DFT results

- pristine W(110), reaction Mo(PhEt)2 → C16H19Mo* + H* (by C-H scission; Mo(PhEt)2 = bis(ethylbenzene)molybdenum) at a full inhibitor layer of trimethoxy(propyl)silane (bound by Si(nPr)(OMe)3 → SiC5H13O2* + CH2O* + ½ H2; 2.0 per nm²), in-plane cell area 1.48 nm², pressure of the gas 10 Pa: transition-state theory on rev-vdW-DF2//r²SCAN+rVV10 (remark: not checked against measurements; the inhibitors move aside, over an unknown barrier; with estimated vibrations) Arrhenius activation energy for reaction from the adsorbed state (250 °C) 2.03 eV, log10(k/s⁻¹) from the adsorbed state at 250 °C -7.9, log10(k_rev/s⁻¹) at 250 °C 7.6, log10 of the reaction probability at 250 °C -20.1
- amorphous Si3N4 film surface with NH2 and NH site densities of 4.3 and 4.3 nm⁻², respectively, reaction N-H* + HfCp2Me2 → N-Hf(C5H5)2Me* + CH4 (HfCp2Me2 = bis(cyclopentadienyl)dimethylhafnium), in-plane cell area 1.16 nm², pressure of the gas 10 Pa: transition-state theory on ωB97M-V//r²SCAN+rVV10 (remark: r2SCAN+rVV10 missed its lab check on sticking probabilities; its edge-sharing tetrahedra may be unusually reactive; one patch of a glass that a learned potential made; the slab has a lower form) Arrhenius activation energy for reaction from the adsorbed state (250 °C) 1.05 eV, log10(k/s⁻¹) from the adsorbed state at 250 °C 0.7, log10(k_rev/s⁻¹) at 250 °C -10.3, log10 of the reaction probability at 250 °C -8.6
- amorphous SiO2 dried to 1.4 free OH per nm², with strained Si atoms exposed, reaction MoO2Cl2 → MoO2Cl2* (in which the surface's O-Si bond parts) at a full inhibitor layer of (dimethylamino)trimethylsilane (bound by SiMe3(NMe2) → SiC3H9* + C2H6N*; 0.7 per nm²), in-plane cell area 1.45 nm², pressure of the gas 10 Pa: transition-state theory on HSE06-D3(BJ)//r²SCAN+rVV10 (remark: not checked against measurements; an unconfirmed saddle; one patch of a glass that a learned potential made; the slab has a lower form; with estimated vibrations) Arrhenius activation energy for reaction from the adsorbed state (400 °C) 0.95 eV, log10(k/s⁻¹) from the adsorbed state at 400 °C 5.2, log10(k_rev/s⁻¹) at 400 °C 0.8, base-10 logarithm of the per-site forward rate in s⁻¹ at 400 °C, assuming no reverse reaction -0.5
- amorphous Al2O3 with 7.2 OH per nm², reaction [C5H9O2]* + MoCl5 → Cl* + [C5H9O2]MoCl4* at a full inhibitor layer of pivalic acid (bound by tBuCOOH + OH* → C5H9O2* + H2O; 3.6 per nm²), 1.11 nm² cell, gas at 10 Pa: transition-state theory on r²SCAN+rVV10 (remark: not checked against measurements; from a constrained structure, not a true saddle; one patch of a glass that a learned potential made; the slab has a lower form; with estimated vibrations) Arrhenius activation energy for reaction from the adsorbed state (400 °C) 3.41 eV, lg(A/s⁻¹) for the forward reaction of the adsorbed reactant, T = 400 °C 10.3, log10(k/s⁻¹) from the adsorbed state at 400 °C -15.2, log10 of the reaction probability at 400 °C -29.7
- amorphous HfO2 surface with an OH density of 6.7 nm⁻², reaction [C6H13S]* + Hf(NMe2)4 → NMe2* + [C6H13S]Hf(NMe2)3 (Hf(NMe2)4 = tetrakis(dimethylamido)hafnium) at a full inhibitor layer of hexanethiol (bound by HexSH + OH* → C6H13S* + H2O; 4.2 per nm²), less one molecule per cell,, in-plane cell area 1.19 nm², pressure of the gas 10 Pa: transition-state theory on optB88-vdW//r²SCAN+rVV10 (remark: not checked against measurements; from a constrained structure, not a true saddle; one patch of a glass that a learned potential made; the constraint may raise the top; with estimated vibrations) Arrhenius activation energy for reaction from the adsorbed state (250 °C) 1.28 eV, log10(k/s⁻¹) from the adsorbed state at 250 °C -2.8, log10 of the reaction probability at 250 °C -12.4
- bare TiN(100), reaction [C2H5O]* + Hf(NMe2)4 → NMe2* + [C2H5O]Hf(NMe2)3 (Hf(NMe2)4 = tetrakis(dimethylamido)hafnium) at a full inhibitor layer of ethanol (bound by EtOH → C2H5O* + ½ H2; 6.7 per nm²), 1.78 nm² cell, gas at 10 Pa: transition-state theory on rev-vdW-DF2//r²SCAN+rVV10 (remark: not checked against measurements; from a constrained structure, not a true saddle; with estimated vibrations) Arrhenius activation energy for reaction from the adsorbed state (250 °C) 4.36 eV, log10(k/s⁻¹) from the adsorbed state at 250 °C -34.2, log10 of the reaction probability at 250 °C -49.7
- pristine Cu(111), reaction RuO4 → RuO3* + O* at a full inhibitor layer of 3-hexyne (bound by hexyne → C6H9* + ½ H2; 2.7 per nm²), less one molecule per cell,, in-plane cell area 1.48 nm², pressure of the gas 10 Pa: transition-state theory on rev-vdW-DF2//r²SCAN+rVV10 (remark: not checked against measurements; with estimated vibrations) Arrhenius activation energy for reaction from the adsorbed state (250 °C) 0.12 eV, log10(k/s⁻¹) from the adsorbed state at 250 °C 12.0, log10(k_rev/s⁻¹) at 250 °C 10.9, base-10 logarithm of the per-site forward rate in s⁻¹ at 250 °C, assuming no reverse reaction 4.3
- bare Ru(0001), reaction [CH2O3S]H* + RuO4 → [CH2O3S]ORuO2(OH)* at a full inhibitor layer of methanesulfonic acid (bound by MeSO3H → CH3SO3* + ½ H2; 5.7 per nm²), 1.57 nm² cell, gas at 10 Pa: transition-state theory on r²SCAN+rVV10 (remark: not checked against measurements; each molecule is taken to wait as the bound ion; the adsorbed precursor is ionized, so this holds only at about one per cell; with estimated vibrations) Arrhenius activation energy for reaction from the adsorbed state (250 °C) 1.30 eV, lg(A/s⁻¹) for the forward reaction of the adsorbed reactant, T = 250 °C 11.4, log10(k/s⁻¹) from the adsorbed state at 250 °C -1.1